First-principles data

| crystal | case | functional | remark | adsorption energy E_ads (negative = exothermic) [eV] |
|---|---|---|---|---|
| B(OEt)3 adsorbed on α-cristobalite SiO2(101) with 4.9 single silanols per nm² | non-dissociative adsorption, θ = 0.61 nm⁻² | RPBE-D3//r²SCAN+rVV10 | the same calculation in r2SCAN+rVV10 missed its lab check | -0.88 |